Computed values

formula & space group & system & theory & remark & energy of substitution [eV] \\
\hline
InGaAlAs3 & C2 & Bi substituting for As (next to 1 Al, 1 Ga and 2 In), 1 in 18 & LDA & doubtful: it includes the strain energy of another functional's geometry & 1.10 \\
Fe2TiZr & P4/mmm & Mg_Ti defect, on 1 of 8 sublattice sites & MACE-MPA-0 (machine-learned potential) & - & 1.62 \\
NiCu3Te4 & P-43m & P_Te defect, on 1 of 16 sublattice sites & HSE06 & doubtful: the cells may differ in a second way, such as a distortion that only some of them made, so their differences needn't come from the stated change & 0.08 \\
Ti5Se4 & I4/m & Ta substituting for Ti (12-fold site), 1 in 15 & HSE06 & - & 0.36 \\
AgInSe2 (silver indium selenide) & R-3m & Mg_Ag defect, on 1 of 7 sublattice sites & PET-MAD-S 1.6 (machine-learned potential) & - & -2.17 \\
CaBaGeS4 & P2_1/m & N_S defect (site 1 of 3), on 1 of 16 sublattice sites & LDA & doubtful: it includes the strain energy of another functional's geometry & 3.27 \\
Pt12FeHf3 & P4/mmm & Zr_Hf defect (site 1 of 2), on 1 of 6 sublattice sites & r2SCAN & - & 0.15 \\
AlIn5P4As2 & Pm & Sn_Al defect, on 1 of 4 sublattice sites & MACE-MPA-0 (machine-learned potential) & - & 1.22 \\
Rh2WMg & P4/mmm & Zr_W defect, on 1 of 8 sublattice sites & PBEsol & - & -1.02 \\
PtHfSi & Pnma & Ir_Pt defect, on 1 of 8 sublattice sites & LDA & doubtful: it includes the strain energy of another functional's geometry & 0.09 \\
Zn2STe & R3m & P_S defect (site 1 of 2), on 1 of 8 sublattice sites & r2SCAN & - & 1.70 \\
InAsS & P21/m & Cd substituting for In, 1 in 8 & LDA & doubtful & 0.37 \\
gahnite (zinc aluminate) & - & Be_Al defect, on 1 of 8 sublattice sites & PBEsol & - & 4.47 \\
BaCu2O2 & I41/amd & Au substituting for Cu, 1 in 12 & vdW-DF3-opt1 & doubtful: it includes the strain energy of another functional's geometry & 0.50 \\
Ga2In2N3As & R3m & Pb_In defect (4-fold site), on 1 of 8 sublattice sites & MS0 & doubtful: it includes the strain energy of another functional's geometry & 2.08 \\
akimotoite (MgSiO3) & R-3 & Pd substituting for Mg, 1 in 8 & PBEsol & - & 6.64 \\
MoNbZrN3 & P-3m1 & Sn_Mo defect, on 1 of 8 sublattice sites & r2SCAN & - & 3.10 \\
CuCa2SrBa & P2/m & K_Ba defect, on 1 of 6 sublattice sites & HSE06 & - & 0.34 \\
Gd4Ca3O9 & R3 & Bi_Ca defect (site 3 of 3), on 1 of 6 sublattice sites & MS1 & doubtful: it includes the strain energy of another functional's geometry & -1.83 \\
Y4O & Pm-3m & F_O defect, on 1 of 8 sublattice sites & SevenNet-0 (machine-learned potential) & - & 0.75 \\
double perovskite strontium aluminum tantalate & - & Ag_Al defect, on 1 of 4 sublattice sites & HSE06 & doubtful: it includes the strain energy of another functional's geometry & 11.21 \\
Mn5MgO8 & I-4m2 & Fe_Mn defect (site 1 of 2), on 1 of 10 sublattice sites & HSE06 & not the ground state; doubtful: it includes the strain energy of another functional's geometry & 0.79 \\
Ti2STe3 & Pm & Sb_Te defect (site 2 of 3), on 1 of 12 sublattice sites & r²SCAN+SOC & doubtful: it includes the strain energy of another functional's geometry & 1.23 \\
Hf2Te3 & R-3 & P substituting for Te, 1 in 18 & HSE06 & doubtful: it includes the strain energy of another functional's geometry & -0.35 \\